{"formula": "compacted SiO₂ glass", "case": "one Cl2 molecule, static geometry at the minimum-energy site of one simulation cell, centre 2.18 Å from the closest atom of the guest-free glass, closest contact Cl···O = 2.44 Å", "xc": "r²SCAN+rVV10", "remark": "the glass is a bond-switching model; for the intact gas, which may also react with the glass", "harmonic wavenumber of the guest with the glass held still (highest mode) [cm-1]": 560, "harmonic wavenumber of the guest with the glass held still (2nd highest mode) [cm-1]": 240, "harmonic wavenumber of the guest with the glass held still (3rd highest mode) [cm-1]": 180, "harmonic wavenumber of the guest with the glass held still (4th highest mode) [cm-1]": 150, "harmonic wavenumber of the guest with the glass held still (5th highest mode) [cm-1]": 120, "harmonic wavenumber of the guest with the glass held still (6th highest mode) [cm-1]": 110}
{"formula": "porous organosilicate glass (SiCOH) with two methyl groups to three Si (modelled as Si27C18O45H54)", "case": "one CO2 molecule, at one cell's bottleneck, centred 2.68 Å from the nearest atom of the undisturbed glass, closest contact C to H 2.72 Å, at the transition state", "xc": "r²SCAN+rVV10", "remark": "the glass is a bond-switching model; a lower path may be missing", "harmonic wavenumber of the guest with the glass held still (highest mode) [cm-1]": 2410, "harmonic wavenumber of the guest with the glass held still (2nd highest mode) [cm-1]": 1350, "harmonic wavenumber of the guest with the glass held still (3rd highest mode) [cm-1]": 640, "harmonic wavenumber of the guest with the glass held still (4th highest mode) [cm-1]": 640, "harmonic wavenumber of the guest with the glass held still (5th highest mode) [cm-1]": 70, "harmonic wavenumber of the guest with the glass held still (6th highest mode) [cm-1]": 60}